First-principles data

Crystal, Symmetry, System, Method, Remark, Quadrupole coupling constant e²qQ/h of ⁷⁵As [MHz]
zinc-blende GaAs, F-43m, "vacancy of As next to a vacancy of Ga, charge +1, spin 1/2, about Cs symmetry, nucleus: As with 4 Ga at 2.45 to 2.47 Å, 4.06 Å from the atom with the most spin", PBEsol on HSE06 geometries, "sensitive to the k-mesh; rough, as it's sensitive to the k-mesh", 7.16